Relaxed structures from a DFT study of the etch step (*Si)3Si• + IF5(g) → (*Si)3SiF + IF4(g) (the dangling bond taking F from IF5) on Si(111), with one H on each top Si atom

They can include metastable forms, forms that only their symmetry keeps from distorting, and reference structures, such as a clean host or a free molecule. Many lattices were held, and may come from another functional. Learned potentials proposed many of the starting structures, and made any amorphous part.

A slab (5 F, 17 H, 1 I and 54 Si atoms, net moment 1 μB), relaxed in r2SCAN+rVV10 with the first 27 atoms held:
77
Lattice="11.531 0 0 -5.7655 9.9861 0 0 0 27.5" pbc="T T F"
H 1.922 1.11 6
H 5.765 1.11 6
H 9.609 1.11 6
H 0 4.438 6
H 3.844 4.438 6
H 7.687 4.438 6
H -1.922 7.767 6
H 1.922 7.767 6
H 5.766 7.767 6
Si 1.922 1.11 7.496
Si 5.765 1.11 7.496
Si 9.609 1.11 7.496
Si 0 4.438 7.496
Si 3.844 4.438 7.496
Si 7.687 4.438 7.496
Si -1.922 7.767 7.496
Si 1.922 7.767 7.496
Si 5.766 7.767 7.496
Si 0 0 8.28
Si 3.844 0 8.28
Si 7.687 0 8.28
Si -1.922 3.329 8.28
Si 1.922 3.329 8.28
Si 5.766 3.329 8.28
Si -3.844 6.657 8.28
Si 0 6.657 8.28
Si 3.844 6.657 8.28
Si 0.001 0.001 10.627
Si 7.688 0.002 10.627
Si 1.924 3.329 10.631
Si 5.765 3.331 10.634
Si 9.608 3.328 10.629
Si -3.842 6.658 10.626
Si -0.004 6.657 10.623
Si 3.845 6.656 10.632
Si -1.921 9.985 10.624
Si 0.001 2.219 11.413
Si 3.845 2.215 11.416
Si 7.687 2.22 11.418
Si -1.922 5.547 11.412
Si 1.918 5.55 11.408
Si 5.77 5.551 11.421
Si -3.842 8.877 11.408
Si 0 8.875 11.403
Si 3.844 8.877 11.411
Si 0 8.873 13.748
Si 0.003 2.22 13.763
Si 3.846 2.213 13.774
Si 7.687 2.22 13.77
Si -1.922 5.545 13.762
Si 1.916 5.551 13.763
Si 5.772 5.554 13.782
Si -3.841 8.879 13.756
Si 3.845 8.878 13.76
Si 3.841 4.44 14.444
Si 1.922 1.108 14.527
Si 5.77 1.098 14.525
Si 9.612 1.11 14.523
Si 0 4.437 14.528
Si 7.692 4.437 14.537
Si -1.92 7.766 14.517
Si 1.922 7.771 14.518
Si 5.769 7.778 14.527
H 1.918 1.1 16.023
H 5.777 1.058 16.018
H 9.617 1.107 16.018
H 0.005 4.437 16.023
H 7.71 4.44 16.032
H -1.916 7.771 16.013
H 1.91 7.779 16.013
H 5.776 7.809 16.02
F 5.373 3.26 17.447
F 5.211 5.685 17.587
F 3.144 4.08 17.991
I 4.818 4.317 18.822
F 6.646 4.249 19.272
F 4.588 2.65 19.668

A slab (5 F, 17 H, 1 I and 54 Si atoms, net moment 1 μB), relaxed in r2SCAN+rVV10 with the first 27 atoms held:
77
Lattice="11.531 0 0 -5.7655 9.9861 0 0 0 27.5" pbc="T T F"
H 1.922 1.11 6
H 5.765 1.11 6
H 9.609 1.11 6
H 0 4.438 6
H 3.844 4.438 6
H 7.687 4.438 6
H -1.922 7.767 6
H 1.922 7.767 6
H 5.766 7.767 6
Si 1.922 1.11 7.496
Si 5.765 1.11 7.496
Si 9.609 1.11 7.496
Si 0 4.438 7.496
Si 3.844 4.438 7.496
Si 7.687 4.438 7.496
Si -1.922 7.767 7.496
Si 1.922 7.767 7.496
Si 5.766 7.767 7.496
Si 0 0 8.28
Si 3.844 0 8.28
Si 7.687 0 8.28
Si -1.922 3.329 8.28
Si 1.922 3.329 8.28
Si 5.766 3.329 8.28
Si -3.844 6.657 8.28
Si 0 6.657 8.28
Si 3.844 6.657 8.28
Si 0 0 10.627
Si 7.687 0 10.628
Si -1.922 3.329 10.629
Si 1.923 3.33 10.631
Si 5.764 3.329 10.632
Si -3.841 6.659 10.625
Si -0.003 6.659 10.625
Si 3.843 6.655 10.631
Si -1.923 9.983 10.624
Si 0.001 2.219 11.413
Si 3.844 2.213 11.412
Si 7.688 2.219 11.414
Si -1.922 5.548 11.414
Si 5.77 5.55 11.411
Si 1.917 5.55 11.414
Si -3.844 8.876 11.414
Si -0.001 8.877 11.41
Si 3.845 8.876 11.412
Si 0.001 2.22 13.764
Si 3.845 2.209 13.768
Si 7.689 2.219 13.765
Si -1.921 5.547 13.764
Si 1.915 5.554 13.771
Si 5.775 5.553 13.767
Si -3.845 8.876 13.766
Si 0.001 8.877 13.759
Si 3.844 8.876 13.761
Si 3.847 4.437 14.429
Si 1.92 1.108 14.531
Si 5.769 1.107 14.529
Si 9.611 1.108 14.524
Si -0.001 4.436 14.531
Si 7.691 4.437 14.53
Si -1.92 7.767 14.524
Si 1.922 7.773 14.526
Si 5.763 7.769 14.532
H 1.921 1.11 16.026
H 5.769 1.106 16.024
H 9.611 1.104 16.02
H -0.005 4.437 16.026
H 7.69 4.437 16.025
H -1.916 7.768 16.019
H 1.916 7.791 16.018
H 5.757 7.766 16.027
F 3.435 5.508 17.475
F 1.255 6.277 18.26
F 3.439 7.773 18.393
I 2.923 6.112 19.122
F 2.557 4.284 19.397
F 4.732 5.772 19.532

A slab (5 F, 17 H, 1 I and 54 Si atoms, net moment 1 μB), relaxed in r2SCAN+rVV10 with the first 27 atoms held:
77
Lattice="11.531 0 0 -5.7655 9.9861 0 0 0 27.5" pbc="T T F"
H 1.922 1.11 6
H 5.765 1.11 6
H 9.609 1.11 6
H 0 4.438 6
H 3.844 4.438 6
H 7.687 4.438 6
H -1.922 7.767 6
H 1.922 7.767 6
H 5.766 7.767 6
Si 1.922 1.11 7.496
Si 5.765 1.11 7.496
Si 9.609 1.11 7.496
Si 0 4.438 7.496
Si 3.844 4.438 7.496
Si 7.687 4.438 7.496
Si -1.922 7.767 7.496
Si 1.922 7.767 7.496
Si 5.766 7.767 7.496
Si 0 0 8.28
Si 3.844 0 8.28
Si 7.687 0 8.28
Si -1.922 3.329 8.28
Si 1.922 3.329 8.28
Si 5.766 3.329 8.28
Si -3.844 6.657 8.28
Si 0 6.657 8.28
Si 3.844 6.657 8.28
Si 7.688 -0.001 10.626
Si -1.92 3.328 10.627
Si 1.922 3.333 10.629
Si 5.768 3.327 10.625
Si -3.839 6.659 10.625
Si 0.004 6.655 10.633
Si 3.84 6.654 10.628
Si -5.758 9.983 10.618
Si -1.92 9.983 10.625
Si -0.001 2.214 11.408
Si 3.84 2.221 11.412
Si 7.685 2.22 11.421
Si -1.925 5.55 11.425
Si 5.763 5.55 11.409
Si -3.845 8.878 11.426
Si -0.004 8.878 11.425
Si 3.848 8.88 11.403
Si 1.921 5.548 11.451
Si 0.004 2.216 13.747
Si 3.848 8.877 13.739
Si 3.844 2.201 13.758
Si 7.691 2.217 13.769
Si -1.918 5.548 13.772
Si 1.911 5.551 13.818
Si 5.779 5.555 13.754
Si -3.835 8.874 13.777
Si 0 8.873 13.772
Si 1.912 1.114 14.544
Si 5.766 1.107 14.539
Si 9.614 1.106 14.522
Si -0.022 4.419 14.549
Si 3.856 4.43 14.507
Si 7.687 4.44 14.538
Si 1.929 7.795 14.54
Si 5.758 7.775 14.532
Si -1.921 7.765 14.558
H 1.911 1.135 16.035
H 5.76 1.118 16.03
H 9.616 1.099 16.014
H -0.08 4.329 16.027
H 7.672 4.442 16.03
H -1.928 7.771 16.046
H 5.739 7.772 16.025
H 1.981 7.909 16.017
F 3.937 4.383 16.116
F 0.225 6.507 17.222
F 1.205 3.939 17.977
I 1.86 5.796 18.194
F 2.618 7.62 18.294
F 3.479 5.098 19.007

A slab (5 F, 17 H, 1 I and 54 Si atoms, net moment 1 μB), relaxed in r2SCAN+rVV10 with the first 27 atoms held:
77
Lattice="11.531 0 0 -5.7655 9.9861 0 0 0 27.5" pbc="T T F"
H 1.922 1.11 6
H 5.765 1.11 6
H 9.609 1.11 6
H 0 4.438 6
H 3.844 4.438 6
H 7.687 4.438 6
H -1.922 7.767 6
H 1.922 7.767 6
H 5.766 7.767 6
Si 1.922 1.11 7.496
Si 5.765 1.11 7.496
Si 9.609 1.11 7.496
Si 0 4.438 7.496
Si 3.844 4.438 7.496
Si 7.687 4.438 7.496
Si -1.922 7.767 7.496
Si 1.922 7.767 7.496
Si 5.766 7.767 7.496
Si 0 0 8.28
Si 3.844 0 8.28
Si 7.687 0 8.28
Si -1.922 3.329 8.28
Si 1.922 3.329 8.28
Si 5.766 3.329 8.28
Si -3.844 6.657 8.28
Si 0 6.657 8.28
Si 3.844 6.657 8.28
Si 0.002 0.001 10.627
Si 7.687 0 10.627
Si -1.921 3.328 10.628
Si 1.922 3.329 10.632
Si 5.767 3.327 10.633
Si -3.837 6.66 10.625
Si -0.007 6.658 10.625
Si 3.844 6.66 10.631
Si -1.922 9.98 10.624
Si 0.001 2.219 11.417
Si 3.845 2.212 11.41
Si 7.69 2.218 11.416
Si -1.922 5.544 11.419
Si 1.917 5.552 11.407
Si 5.772 5.551 11.405
Si -3.844 8.876 11.413
Si 0 8.875 11.409
Si 3.845 8.88 11.413
Si 0.004 2.219 13.767
Si 3.847 2.186 13.769
Si 7.691 2.217 13.766
Si -1.921 5.547 13.77
Si 1.896 5.569 13.766
Si 5.795 5.566 13.761
Si -3.839 8.874 13.761
Si -0.003 8.875 13.756
Si 3.846 8.883 13.761
Si 3.846 4.44 14.339
Si 1.915 1.1 14.538
Si 5.78 1.099 14.535
Si 9.614 1.113 14.532
Si -0.003 4.433 14.54
Si 7.694 4.43 14.54
Si -1.92 7.766 14.531
Si 1.924 7.785 14.532
Si 5.765 7.781 14.533
H 1.922 1.088 16.029
H 5.778 1.08 16.026
H 9.617 1.115 16.026
H 0.007 4.444 16.033
H 7.68 4.432 16.033
H -1.92 7.767 16.025
H 1.915 7.79 16.023
H 5.765 7.775 16.026
I 3.887 4.484 17.581
F 5.146 3.059 17.735
F 2.478 3.203 17.667
F 2.594 5.868 17.829
F 5.295 5.74 17.895
F 3.834 4.372 19.419

A slab (5 F, 17 H, 1 I and 54 Si atoms, net moment 1 μB), relaxed in r2SCAN+rVV10 with the first 27 atoms held:
77
Lattice="11.531 0 0 -5.7655 9.9861 0 0 0 27.5" pbc="T T F"
H 1.922 1.11 6
H 5.765 1.11 6
H 9.609 1.11 6
H 0 4.438 6
H 3.844 4.438 6
H 7.687 4.438 6
H -1.922 7.767 6
H 1.922 7.767 6
H 5.766 7.767 6
Si 1.922 1.11 7.496
Si 5.765 1.11 7.496
Si 9.609 1.11 7.496
Si 0 4.438 7.496
Si 3.844 4.438 7.496
Si 7.687 4.438 7.496
Si -1.922 7.767 7.496
Si 1.922 7.767 7.496
Si 5.766 7.767 7.496
Si 0 0 8.28
Si 3.844 0 8.28
Si 7.687 0 8.28
Si -1.922 3.329 8.28
Si 1.922 3.329 8.28
Si 5.766 3.329 8.28
Si -3.844 6.657 8.28
Si 0 6.657 8.28
Si 3.844 6.657 8.28
Si 0.001 0.002 10.628
Si 7.688 0.001 10.628
Si -1.92 3.327 10.629
Si 1.923 3.329 10.632
Si 5.766 3.329 10.632
Si -3.842 6.658 10.622
Si -0.001 6.66 10.624
Si 3.844 6.657 10.631
Si -1.921 9.984 10.625
Si 0.002 2.219 11.422
Si 3.845 2.215 11.413
Si 7.689 2.219 11.415
Si -1.922 5.549 11.403
Si 1.92 5.55 11.412
Si 5.769 5.549 11.412
Si -3.843 8.874 11.404
Si 0.002 8.878 11.413
Si 3.845 8.877 11.413
Si -1.922 5.549 13.748
Si -3.841 8.873 13.749
Si 0.003 2.219 13.777
Si 3.846 2.211 13.77
Si 7.69 2.218 13.766
Si 1.917 5.551 13.768
Si 5.774 5.551 13.769
Si 0.002 8.876 13.763
Si 3.845 8.877 13.763
Si 3.846 4.438 14.447
Si 1.925 1.097 14.523
Si 5.771 1.107 14.53
Si 9.611 1.108 14.53
Si -0.006 4.444 14.522
Si 7.696 4.438 14.524
Si -1.921 7.765 14.518
Si 1.925 7.769 14.528
Si 5.77 7.771 14.523
H 1.941 1.054 16.013
H 5.771 1.104 16.026
H 9.604 1.102 16.026
H 7.708 4.444 16.019
H -0.036 4.481 16.012
H -1.927 7.761 16.013
H 1.923 7.768 16.024
H 5.778 7.78 16.018
F 2.319 3.553 17.352
F 0.221 2.36 17.759
F 2.553 1.532 18.699
F 0.71 4.78 18.716
I 1.515 3.088 18.923
F 3.028 3.942 19.654
